crystal & symmetry & functional & remark & formation energy per atom [eV atom⁻¹] \\
\hline
HgPb3SeTe3 & Amm2 & PET-OMAD-S (machine-learned potential) & - & -0.30 \\
C4Nb2TaV & P3m1 & HSE06 hybrid DFT & - & -0.19 \\
Ga2SSi & I-42d & HSE06 hybrid DFT & - & -0.32 \\
AsBaSn & P21/m & DFT (PBEsol) & doubtful: it relaxed to a cell whose proportions differ from the given one's by over 8% & -0.67 \\
SiWZr & P-62m & OFR2 & doubtful: it includes the strain energy of another functional's geometry & -0.53 \\
Ga2Al2S2TeSe3 & P1 & MS2 & doubtful: it includes the strain energy of another functional's geometry & -0.76 \\
Cu4O4PbSr & I-4m2 & DFT (PBEsol) & - & -1.02 \\
AgSbSe3 & Cmcm & PET-OMat-S (machine-learned potential) & - & -0.05 \\